## a-InGaZnO4 at a low density of 4.75 g/cm³, O atom (bonded to 2 In, 1 Ga and 1 Zn at 2.02 to 2.30 Å), defect-free, quenched sample 6
r²SCAN results
remark: such values missed their lab check; a learned potential made the glass; the sign means little, as η is near 1
oxygen-17 quadrupolar coupling C_Q: -2.56 MHz
EFG asymmetry parameter η: 0.99